DFT results

Si on Hf's site next to a vacancy of O in HfO2 (space group Pca21) (charge +1, spin 1/2, on the O site with 4 Hf at a mean 2.18 Å, about C1 symmetry, nucleus: Hf with 7 O at 2.06 to 2.24 Å, 3.77 Å from the atom with the most spin) was studied in PBEsol on HSE06 geometries (remark: hardly checked against measurements for such a metal; the electron may be partly the host's own; the orbital term is left out, and may be large; the isotropic part lacks core polarization), where its isotropic hyperfine coupling constant of ¹⁷⁷Hf equals 14.0 MHz and its ¹⁷⁷Hf dipolar HFC A_dip (A∥ = A_iso + 2A_dip) equals 0.56 MHz.